Calculations on lanthanum incorporated on the hafnium sublattice paired with an interstitial copper atom in baddeleyite-type hafnia (charge -1, spin 1/2, about C1 symmetry, nucleus: La with 7 O at 2.24 to 2.46 Å, part of the defect, 3.05 Å from the atom with the most spin) with DFT-HSE06 (remark: hardly checked against measurements for such a metal; this charge is never the stable one; the isotropic part lacks core polarization) yield a ¹³⁹La isotropic hyperfine coupling constant of -5.26 MHz and an anisotropic ¹³⁹La hyperfine coupling constant b (A∥ = a + 2b) of 0.27 MHz. With r2SCAN on HSE06 geometries, we obtain for silicon incorporated on the lanthanum sublattice paired with a missing oxygen atom in A-lanthana (charge +2, spin 1/2, on the O site with 6 La at a mean 2.73 Å, about Cs symmetry, nucleus: La with 6 O at 2.33 to 2.66 Å, 3.85 Å from the atom with the most spin, mean of 2 alike) (remark: the isotropic part lacks core polarization) a ¹³⁹La isotropic hyperfine coupling constant of 204 MHz and an anisotropic ¹³⁹La hyperfine coupling constant b (A∥ = a + 2b) of 24.3 MHz. With r2SCAN on HSE06 geometries, we obtain for lanthanum incorporated on the hafnium sublattice paired with lanthanum incorporated on the zirconium sublattice in HZO in Pc, #7 (polar orthorhombic phase, Hf and Zr in alternate (001) planes, charge -1, spin 1/2, about C1 symmetry, nucleus: La with 8 O at 2.21 to 3.02 Å, part of the defect, 4.71 Å from the atom with the most spin) (remark: this charge is never the stable one; the defect's images may have set the spin's place; the isotropic part lacks core polarization) a ¹³⁹La isotropic hyperfine coupling constant of 37.6 MHz and an anisotropic ¹³⁹La hyperfine coupling constant b (A∥ = a + 2b) of 17.3 MHz. With r2SCAN on HSE06 geometries, we obtain for La on Hf's site in HfSiO4 in I41/amd (charge 0, spin 1/2, about C1 symmetry, nucleus: La with 8 O at 2.30 to 2.48 Å, part of the defect, 4.85 Å from the atom with the most spin) (remark: the defect's images may have set the spin's place; the isotropic part lacks core polarization) a ¹³⁹La isotropic hyperfine coupling constant of 17.5 MHz and an anisotropic ¹³⁹La hyperfine coupling constant b (A∥ = a + 2b) of 12.6 MHz.